Simulation summary

| compound | space group | case | functional | result |
|---|---|---|---|---|
| HgCd3SeTe3 | P3m1, trigonal | Sb on the Te site (next to 4 Cd), 1/12 substitution | PBEsol+D3 | calculated gap between filled and empty levels 0.000 eV |
| Ga6PSb5 | P3m1, trigonal | - | SCAN+rVV10 | calculated gap between filled and empty levels 0.000 eV |
| VMgO3 | Cmcm, orthorhombic | Bi on the vanadium site, 1/8 substitution | HSE06 | calculated gap between filled and empty levels 2.752 eV; net spin moment of the cell 6 μB; largest spin moment on one atom 1.031 μB |
| B20 RuGe | P213 | Cl substituting for Ge, 25% Cl | TPSS | calculated gap between filled and empty levels 0.000 eV |
| Hf2Se3Te | P2/m, monoclinic | - | HSE06+D3(BJ) | calculated gap between filled and empty levels 0.000 eV |
| ZnSrB2O5 | C2, monoclinic | neutral B vacancy defect, simulation box of 27 atoms | HSE06 | calculated gap between filled and empty levels 2.587 eV; net spin moment of the cell 1 μB; largest spin moment on one atom 0.515 μB |
| ZnCdSe2 | I-42d, tetragonal | Sb on the Se site, 1/16 substitution | EV93 | calculated gap between filled and empty levels 0.000 eV |
| IrS2O8 | C2/m, monoclinic | - | r2SCAN50 | calculated gap between filled and empty levels 5.080 eV; largest spin moment on one atom 0.679 μB |
| RbTe | Pbam, orthorhombic | Ca on the Rb site, 1/16 substitution | DSH | calculated gap between filled and empty levels 1.872 eV; net spin moment of the cell 1 μB; largest spin moment on one atom 0.180 μB |
| Cu2ZnGeTe4 | I-4 | - | vdW-DF3-opt1 | calculated gap between filled and empty levels 0.000 eV |
| In2PAs | Cc, monoclinic | - | LDA | calculated gap between filled and empty levels 0.000 eV |
| Sn3PbTe4 | Cmmm, orthorhombic | In on the Sn site (site 1 of 2), 1/12 substitution | HSE06 | calculated gap between filled and empty levels 0.000 eV |
| arsenic tritelluride | P-1, triclinic | Br on the Te site (6-fold site), 1/21 substitution | rev-vdW-DF2 | calculated gap between filled and empty levels 0.000 eV |
| Ga4SrBaO8 | Imm2, orthorhombic | Pb on the Ga site, 1/8 substitution | r2SCAN0 | calculated gap between filled and empty levels 2.380 eV; net spin moment of the cell 1 μB; largest spin moment on one atom 0.234 μB |
| IrLa6O12 | R-3, rhombohedral | neutral O vacancy defect (next to 1 Ir), simulation box of 38 atoms | DSH | calculated gap between filled and empty levels 2.530 eV; net spin moment of the cell 4 μB; largest spin moment on one atom 1.178 μB |
| MgHOF | Pnma, orthorhombic | N on the O site, 1/8 substitution | LDA | calculated gap between filled and empty levels 0.064 eV |